First-principles data

According to r²SCAN, GeMg₂N₄Si (Pmn2₁) has a lattice thermal conductivity along the most conductive direction at 300 K (BTE, r2SCAN) of 74.98 W m⁻¹ K⁻¹. According to r²SCAN, Mg₂N₄SiSn (I4̄2m) has a lattice thermal conductivity along the most conductive direction at 300 K (BTE, r2SCAN) of 53.08 W m⁻¹ K⁻¹. At the r²SCAN+rVV10 level, CaLa₂Se₄ (I4̄2d) shows a lattice thermal conductivity along the most conductive direction at 300 K (BTE, r2SCAN) of 1.54 W m⁻¹ K⁻¹ and a lattice thermal conductivity relative to bulk for a grain size of 50 nm at 300 K (dispersion-corrected r2SCAN) of 76.1 %. At the r²SCAN level, Cu₂GeS₃TeZn (Cm) shows a lattice thermal conductivity along the most conductive direction at 300 K (BTE, r2SCAN) of 7.29 W m⁻¹ K⁻¹. According to r²SCAN, Sr3ZnO4 (R-3c) has a lattice thermal conductivity along the most conductive direction at 300 K (BTE, r2SCAN) of 3.05 W m⁻¹ K⁻¹. At the r²SCAN+rVV10 level, MgSeTeZn (R3m) shows a lattice thermal conductivity along the most conductive direction at 300 K (BTE, r2SCAN) of 15.03 W m⁻¹ K⁻¹. According to r²SCAN, SiTe₄Zn₂ (I4̄) (temperature: 300) has a lattice thermal conductivity along the most conductive direction at 300 K (BTE, r2SCAN) of 5.90 W m⁻¹ K⁻¹, an isotopically pure average lattice thermal conductivity at 300 K (r2SCAN, BTE) of 5.51 W m⁻¹ K⁻¹, a proportion of heat-carrying phonon scattering due to four-phonon interactions in an r2SCAN BTE calculation at 300 K of 8.3 %, a phonon mean free path at 50% cumulative lattice thermal conductivity at 300 K (BTE, r2SCAN) of 78.8 nm, a κ_L along a at 300 K (BTE, r2SCAN) of 5.90 W m⁻¹ K⁻¹ and a κ_L along b at 300 K (r2SCAN, phonon BTE) of 5.90 W m⁻¹ K⁻¹. According to r²SCAN, scandium dioxide (C2/m) has a lattice thermal conductivity along the most conductive direction at 300 K (BTE, r2SCAN) of 26.32 W m⁻¹ K⁻¹. At the r²SCAN level, BeCdGe₂P₄ (I4̄) shows a lattice thermal conductivity along the most conductive direction at 300 K (BTE, r2SCAN) of 21.45 W m⁻¹ K⁻¹. According to r²SCAN+rVV10, LaGeSe3 (P21/c) has a lattice thermal conductivity along the most conductive direction at 300 K (BTE, r2SCAN) of 1.47 W m⁻¹ K⁻¹. At the r²SCAN level, zinc-blende beryllium selenide shows a lattice thermal conductivity along the most conductive direction at 300 K (BTE, r2SCAN) of 100.14 W m⁻¹ K⁻¹ and a r2SCAN isotope effect P = (κ_pure − κ_nat)/κ_nat on the lattice thermal conductivity at 300 K of 139.6 %. At the r²SCAN level, Ag₂CdS₄Si (Pc) (temperature: 300, grain: 20) shows a lattice thermal conductivity along the most conductive direction at 300 K (BTE, r2SCAN) of 0.55 W m⁻¹ K⁻¹, an isotopically pure average lattice thermal conductivity at 300 K (r2SCAN, BTE) of 0.50 W m⁻¹ K⁻¹, a proportion of heat-carrying phonon scattering due to four-phonon interactions in an r2SCAN BTE calculation at 300 K of 30.4 %, a phonon mean free path at 50% cumulative lattice thermal conductivity at 300 K (BTE, r2SCAN) of 23.3 nm, a κ_L along a at 300 K (BTE, r2SCAN) of 0.47 W m⁻¹ K⁻¹ and a κ_L along b at 300 K (r2SCAN, phonon BTE) of 0.48 W m⁻¹ K⁻¹.